DFT results

| Compound | Case | Method | Remark | F passivation (binding) energy vs. interstitial F at 8.4 Å depth in GaAs, EF − E_VBM = 0 in GaAs, positive if bound [eV] | ΔEb (positive if bound) with respect to F_i 8.4 Å deep in the GaAs, EF at midgap(GaAs) [eV] | ΔEb (positive if bound) with respect to F_i 8.4 Å deep in the GaAs, EF = E_CBM(GaAs) [eV] |
|---|---|---|---|---|---|---|
| Ga dangling bond (backed by two As and one O) with added F near the interface of Al2O3 on Ga-terminated GaAs(001) | 0.5 Å deep in GaAs, measured from interface 2, its cation-terminated (001) bottom face adjoining Al2O3 | r2SCAN meta-GGA | one site in one model; the site was built around H, so may be tight; a lower structure may be missing; not checked against measurements | 2.43 | 2.43 | 2.07 |